First-principles data

With DFT-HSE06, we obtain for a Si interstitial in 3C-SiC (F-43m, No. 216) (3C polytype, charge +1, spin 1/2, about Cs symmetry, nucleus: C with 4 Si at 1.89 to 1.91 Å, 2.68 Å from the atom with the most spin, mean of 2 alike) (remark: this charge is never the stable one; the state is in doubt) an isotropic ¹³C hyperfine coupling a of 20.2 MHz, an axial ¹³C hyperfine coupling b (A∥ = a + 2b) of 3.61 MHz, a net spin on the atom (in its Voronoi cell) of 0.042 electrons, a net s spin on the atom (in its PAW sphere) of 0.003 electrons and a net p spin on the atom (in its PAW sphere) of 0.016 electrons.